Computed values

Nb (niobium metal) | PW91 | DOS near EF (about ±0.4 eV) 1.407 states/eV per atom
TiSi₂C₃ (space group P6₃mc) | TPSS | electron band mass 0.94 m_e